Simulation summary

| Formula | Symmetry | Case | Theory | Remark | Result |
|---|---|---|---|---|---|
| InGaAlSb₃ (indium gallium aluminum antimonide) | P2 | - | r2SCAN | - | calculated widest band gap in the vicinity of the Fermi level 0.628 eV; calculated energy gap between occupied and unoccupied states 0.628 eV |
| ordered AlAs₀.₂₅Sb₀.₇₅ | P3m1 | - | PBEsol | - | formation energy -0.17 eV per atom |
| Mg₂GaPN₄ | Pmn2₁ | - | PBEsol | doubtful | reciprocal of the direction-averaged inverse hole effective mass 1.492 m0 |
| ordered GeSe₀.₅Te₀.₅ | P2₁/m | - | HSE06 | - | calculated electronic band gap 0.50 eV |
| MnFePtNi3 | P4mm | (110) surface, 3.7 Å film | HSE06 | - | net spin moment 1.78 μ_B/atom |
| Ti₃Pd₃Si₂Ge | P6̄ | - | r2SCAN | - | formation energy -0.81 eV per atom |
| MgZn₅O₆ (magnesium zinc oxide) | C2/m | (100) face, 6.4 Å film | r2SCAN | - | surface energy per unit area 0.87 J m⁻² |
| ordered Zr₀.₂₅Ti₀.₇₅Si₀.₈₇₅Ge₀.₁₂₅ | Cm | - | PBEsol | - | mean density of states in a window of roughly ±0.4 eV centred on EF 0.393 states/eV per atom |